Computed values

1. orthorhombic Pb2S3Sn (Pmmn, orthorhombic), +1% biaxial strain in the (001) plane: HSE06 calculated band gap 1.2 eV
2. tetragonal MnNb5Pt4 (P4/mmm, tetragonal), on the lattice of Nb5MnRh4: HSE06 calculated band gap 0.0 eV
3. rhombohedral BiCaSSe (R3m, rhombohedral): WC calculated band gap 0.0 eV
4. monoclinic FeNbTi3 (C2/m, monoclinic), at 8 GPa: LDA calculated band gap 0.0 eV
5. monoclinic ordered ZnGa0.5Al0.5 (C2/m, monoclinic), +1.2% biaxial strain in the (001) plane: HSE06 calculated band gap 0.0 eV
6. trigonal Sb2Sc3Te (P-3m1, trigonal), on the lattice of Y3Sb2Te: r²SCAN calculated band gap 0.0 eV
7. tetragonal ordered MgHf0.5Zr0.5RhGa (P-4m2, tetragonal): PBEsol+DMFT calculated band gap 0.0 eV
8. trigonal Al2FeMn4O (P-3m1, trigonal): r²SCAN calculated band gap 0.0 eV